Q: What does PBEsol ΔSCF on r2SCAN+rVV10 geometries give for a surface N atom (bonded to Si, and to Mo of the adsorbate; accepting an H bond from N; level with the adsorbate-free surface's top heavy atom) beside the adsorbed product of the step N-H* + MoCl5 → N-MoCl4* + HCl on β-Si3N4(0001) with 6.0 NH2 and 6.0 NH per nm² (coverage 0.67 per nm²) (remark: its lab check passed, but had no case like this; the product may have lower forms)?
A: The N 1s XPS peak position on a binding-energy scale zeroed at the adsorbate-free surface's vacuum level and calibrated with one measured line is 401.24 eV and the binding energy offset of the nitrogen 1s photoemission peak from the substrate's own peak is 0.69 eV.

Task: estimate the r2SCAN-D4//ωB97X-D3(BJ) result for the gas-phase dissociative electron attachment e⁻ + La(iPrCp) → La⁻ + iPrCp (remark: not checked against measurements; a ground state's spin is unsure; an atom's spin-orbit lowering may be too small).
Answer: thermochemical reaction threshold ΔE(0 K) 3.49 eV

Task: estimate the HSE result for the monoclinic P21/c phase of HfO2 with 3.12% uncompensated vacancies on the O sublattice (stress-free, Hf32O62 cell) (remark: not checked against measurements).
Answer: calculated E_g (counting any defect levels) 2.00 eV

Q: What does r2SCAN + Boltzmann transport with electron-phonon scattering give for orthorhombic NbPd2 [Immm, no. 71] (axes a < b < c) (remark: this method missed its lab check)?
A: The a-axis phonon-limited resistivity at 295 K is 9.85 uOhm cm, the b-axis phonon-limited resistivity at 295 K is 10.5 uOhm cm, the phonon-limited electrical resistivity along c at 295 K is 20.5 uOhm cm, the phonon-limited resistivity 3/Tr(σ) at 295 K is 12.2 uOhm cm and the λ_mfp at 295 K, from ρλ/ρ_e-ph is 7.11 nm.

Task: estimate the PBEsol ΔSCF on r2SCAN+rVV10 geometries result for an O atom (in C2CoNO3; bonded to N) of reacted Co(CO)3(NO) (split into C2CoNO3 (on Co and Si) and CO (on Co)) on (111)-oriented CoSi2 with a bare surface ending in the atomic planes Si, Co, Si (coverage 0.91 per nm²) (remark: its lab check passed, but had no case like this; other products may be lower).
Answer: O 1s XPS peak position on a Fermi-referenced binding-energy scale calibrated with one measured line 532.82 eV

Task: estimate the r2SCAN+rVV10 result for an orthorhombic (Pca2_1) Hf0.5Zr0.5O2(001) ferroelectric capacitor with Mo(110) electrodes at zero bias (8 cation planes thick, ordered alloy, at +2% biaxial strain, bcc Mo strained to fit the film, abrupt single-domain model, polarization counted from cubic fluorite) (remark: not checked against measurements).
Answer: ratio of the out-of-plane polarization in the middle of the film to that of the bulk 102 %

Q: What does r²SCAN give for P42/nmc tetragonal Hf0.5Zr0.5O2, Zn on 9.38% of cation sites, compensating O vacancies on 4.69% of O sites (stress-free, one quasi-random Zr15Hf14Zn3O61 cell) (remark: the same calculation in r2SCAN+rVV10 missed its lab check; the tetragonal cell is distorted, and is tetragonal only on average)?
A: The mean static relative permittivity at constant strain is 26.6, the smallest principal value of ε_r^S (static) is 24.1, the intermediate principal static κ at fixed strain is 27.0 and the ε_max^S (static, largest principal value) is 28.6.

Q: What does transition-state theory on rev-vdW-DF2//r2SCAN+rVV10 (no better than guessing on published processes) give for the initial uptake of Hf(NO3)4 after the inhibitor bis(dimethylamino)dimethylsilane (100 Pa; a layer with a one-molecule gap in each cell wherever it stays) on bare W(110) versus amorphous Si3N4 with 4.3 NH2 and 4.3 NH per nm² (precursor at 10 Pa) (remark: this method missed its lab check on sticking probabilities; first steps on ideal surfaces, not a film's selectivity; one patch of a glass that a learned potential made; the limits are for a further step that takes 1 s or no time; the slab has a lower form; this approach missed its lab check on selectivity; uptake on Si3N4 may be too high; uptake on W(110) may be too high)?
A: The lower limit of log10 r_uptake(W(110)) − log10 r_uptake(Si3N4) at 150 °C is 0.0 and the upper limit of log10(R_W(110)/R_Si3N4) for uptake at 150 °C is 1.6.

Task: estimate the RPBE//rev-vdW-DF2 result for NHN* → N2* + H* on W(110) (remark: not checked against measurements).
Answer: energy of reaction with all species adsorbed separately -0.37 eV

Q: What does PBE0-D3(BJ) give for the gas-phase reaction TeMeF → TeMe + F?
A: The Te-F bond distance to the departing ligand in the reactant complex is 1.916 Å, the cumulative Wiberg-Mayer bond order of the leaving ligand to the remaining fragment is 0.66, the relaxed force constant of the cleaved bond, before cleavage is 367 N/m, the atoms-in-molecules (AIM) charge on the leaving ligand in the reactant is -0.68 e and the electronic dissociation energy to unrelaxed fragments is 367 kJ/mol.

Task: estimate the LDA result for a perovskite cell of 4 SrTiO3 units with 3 of its strontium atoms replaced by barium (lowest arrangement found, (001) film clamped to the lattice of LaNiO3, space group P4mm, pseudocubic axes a ≤ b, single domain at 0 K and fixed strain) (remark: the same calculation in r2SCAN+rVV10 missed its lab check; for one orientation of the dopants; the cell is polar, so this may be a frozen ferroelectric's response; omits the quantum motion that keeps real SrTiO3 non-polar).
Answer: average static dielectric constant 34.8, through-thickness static relative permittivity 19.1, a-axis static dielectric constant 42.7, b-axis static k value 42.7 and static dielectric tensor component ε_cc 19.1

Q: What does HSE give for extra O atom at an interstitial site near the amorphous HfO2/amorphous In3GaZn2O8 interface (1.0 Å into the amorphous HfO2 from interface 1, bonded to 1 In + 2 O at charge +2, bonded to 1 Hf + 1 In + 1 Zn at charge -2) (remark: one site in one model; the glass itself may hold the carrier; this method missed its lab check; includes rebonding)?
A: The configuration-coordinate difference ΔQ between the 0 and -2 charge states is 14.7 amu^½ Å.

Q: What does ωB97M-V/SMD//B3LYP-D4 give for F⁻-induced rupture of the Ge–Ge bond in the model SiGe cluster GeH(GeH3)(SiH3)-GeH3 in water (3 further explicit waters, etchant at 1 mol/L, direct path with no adduct) (remark: this method missed its lab check; no saddle was found, so a constrained structure stands in for it)?
A: The electronic energy of the first transition state relative to the separated reactants (Ge-F forms and Ge-Ge breaks) is 92.3 kJ/mol.

Task: estimate the r2SCAN+rVV10//rev-vdW-DF2 result for AlH2(N(CH3)3)(ads) on Ni(111) (remark: the same calculation in rev-vdW-DF2 missed its lab check).
Answer: ΔE_form (ref. Al(s), CH4(g), NH3(g), H2(g)) 0.11 eV

Task: estimate the r2SCAN with HSE06 band edges result for Ti on Al's site in YAG (Y3Al5O12) [Ia-3d] (on the 16a site with 6 O neighbours at a mean 1.92 Å) (remark: such peaks were too low in GaN; this method missed its lab check on levels).
Answer: emission maximum assuming radiative hole capture by a center of charge 0 3.40 eV

Q: What does r2SCAN with a full core hole give for an O atom (neighbours Ga at 1.83 Å (which has 4 O), Zn at 1.94 Å (5 O), Zn at 2.05 Å (6 O), In at 2.61 Å (6 O)) in amorphous InGaZnO4 (defect-free, quenched sample 7, 1 eV broadening, energy scale calibrated to ZnO's measured peak) (remark: such values missed their lab check; a learned potential made the glass)?
A: The onset energy of the oxygen K-edge NEXAFS spectrum at the 0.25 Mb level is 531.89 eV, the O K-edge XAS centroid (528–548 eV) is 538.64 eV, the oxygen K-edge absorption peak energy (1st of 4 peaks) is 535.3 eV, the O K-edge NEXAFS peak energy (2nd peak out of 4) is 536.7 eV, the O K-edge XAS peak energy E_peak (3rd of 4) is 538.6 eV and the O K-edge XAS peak position (4th of 4 peaks) is 545.7 eV.